Calculated properties

* InGaZnO₄ (amorphous, low density, 4.75 g/cm³), O atom (bonded to 2 In and 1 Ga; 2.97 Å from the defect) at interstitial H (charge -1; as a hydroxyl; nearest metals Ga at 2.3 Å, Zn at 2.4 Å, In at 2.6 Å, Zn at 2.9 Å and In at 3.0 Å): LAK on r2SCAN geometries (remark: such values missed their lab check; a learned potential made the glass; metals trap two of the electrons, and in HSE06 such forms are almost never as stable as charge +1) ¹⁷O C_Q 5.70 MHz